DFT results

Calculations on Co2PtCu4 in R3m ((0001) biaxial strain, ε = -1.2%) with PBEsol yield a near-Fermi-level density of states (DOS, window half-width ≈ 0.2 eV) of 0.762 states/eV per atom, a spin polarization P close to the Fermi level of -56.40 %, a largest atomic spin magnetic moment of 1.724 Bohr magnetons, a total energy per atom referenced to zero strain of 4.722 meV per atom and a ⟨σ∥⟩ (tension positive) of -5.242 GPa. Calculations on Cd2STe in P-4m2 with HSE06 yield a calculated direct band gap of 1.429 eV.